{"formula": "NaCa2N", "sg": "P6_3/mmc", "xc": "r2SCAN meta-GGA", "phonon-limited resistivity at 300 K along the most conductive direction (r2SCAN) [micro-ohm cm]": 5.18, "ratio of the largest to the smallest principal resistivity calculated with r2SCAN": 33.19, "phonon-limited resistivity at 77 K from the Ziman formula (r2SCAN) [micro-ohm cm]": 1.09, "temperature coefficient of the phonon-limited resistivity at 300 K in r2SCAN [% per K]": 0.38, "Drude momentum relaxation time at T = 300 K calculated with r²SCAN [fs]": 46.8, "ħω_p (r²SCAN) [eV]": 3.70}
{"formula": "elpasolite Cs2LiLaCl6", "sg": "Fm-3m", "xc": "r2SCAN+rVV10", "wavenumber of the lowest optical phonon at the Γ point [cm^-1]": 29, "highest zone-centre vibrational frequency including the LO shift [cm^-1]": 295, "mean wavenumber of the polar vibrational modes [cm^-1]": 86}
{"formula": "Si12O23", "sg": "C2", "xc": "r2SCAN meta-GGA", "effective mass of electrons [m0]": 0.86}
{"formula": "Bi2CI2", "sg": "P-3m1", "xc": "r2SCAN+rVV10", "density [g/cm3]": 7.96, "energy above the lowest-energy combination of other phases [meV atom⁻¹]": 728, "E_coh per atom [eV per atom]": 2.69, "electronic density of states at the Fermi level N(E_F) [per eV per atom]": 0.04}
{"formula": "PaPtP", "sg": "P-6m2", "xc": "DFT (PBE)", "density [g/cm3]": 13.26, "energy above the lowest-energy combination of other phases [meV atom⁻¹]": -14, "E_coh per atom [eV per atom]": 6.48, "electronic density of states at the Fermi level N(E_F) [per eV per atom]": 0.52}
{"formula": "TiGeTe6", "sg": "C2/m", "xc": "r2SCAN+rVV10", "formation energy per atom [eV per atom]": -0.28}
{"formula": "CaY5As4", "sg": "P-3m1", "xc": "r2SCAN meta-GGA", "highest Γ-point phonon frequency without LO–TO splitting [cm^-1]": 215, "lowest optical phonon frequency [cm^-1]": 45, "in-phase vibration frequency of Ca and its periodic replicas [cm^-1]": 86}
{"formula": "CsAgPb3", "sg": "I4mm", "xc": "r2SCAN meta-GGA", "density [g/cm3]": 8.43, "energy above the lowest-energy combination of other phases [meV atom⁻¹]": 55, "E_coh per atom [eV per atom]": 2.56, "electronic density of states at the Fermi level N(E_F) [per eV per atom]": 0.51}
{"formula": "TaPt3", "sg": "Pmmn", "case": "element: Ta", "xc": "r2SCAN+rVV10", "main component V_zz of the tantalum EFG tensor [10²¹ V/m²]": 10.60, "asymmetry parameter of the electric field gradient at the tantalum site": 0.16, "¹⁸¹Ta NQCC [MHz]": 812.79, "highest nuclear quadrupole resonance (NQR) frequency of ¹⁸¹Ta [MHz]": 173.73}
{"formula": "BiF3", "sg": "R-3", "xc": "r2SCAN+rVV10", "wavenumber of the lowest optical phonon at the Γ point [cm^-1]": 97, "highest zone-centre vibrational frequency including the LO shift [cm^-1]": 489, "minimum principal static dielectric constant ε_s,min": 5.95}
{"formula": "CaGeSe2", "sg": "P2_1/m", "xc": "r2SCAN meta-GGA", "average volume per atom [Å3/atom]": 29.6}
{"formula": "Sc2PtAu", "sg": "P4/mmm", "case": "wavelength: 633, thickness: 10", "xc": "PBEsol, from the optical spectrum", "plasma frequency ω_p of the free electrons [eV]": 6.37}
{"formula": "ordered K0.5Na0.5Bi", "sg": "P4/mmm", "xc": "r2SCAN+rVV10", "smallest principal value of the plasma frequency tensor [eV]": 1.94, "ω_p (maximum over directions) [eV]": 8.06, "r.m.s. velocity on the Fermi surface [10⁵ m/s]": 12.31, "ρλ figure of merit [10⁻¹⁶ Ω m²]": 15.3, "ρ × λ (best axis) [10⁻¹⁶ Ω m²]": 10.9, "product of bulk resistivity and mean free path along the least favourable axis [10⁻¹⁶ Ω m²]": 74.0}
{"formula": "TiAl3-type HfGa3", "xc": "anisotropic Eliashberg theory in PBEsol", "anisotropic Eliashberg T_c [K]": 0.0}
{"formula": "Li2MgBr4", "sg": "Pc", "xc": "r2SCAN meta-GGA", "remark": "without LO-TO splitting", "maximum zone-center phonon frequency (no LO-TO splitting) [cm^-1]": 336}
{"formula": "Ca4ZrPt2Ag2", "sg": "I4/mmm", "case": "wavelength: 633, thickness: 10", "xc": "PBEsol, for the best-conducting or the mean polarisation", "remark": "above a zero of ε1 at 3.19 eV that is too damped to count", "energy of the lowest-lying plasmon mode for the most conducting or the mean polarization [eV]": 10.66}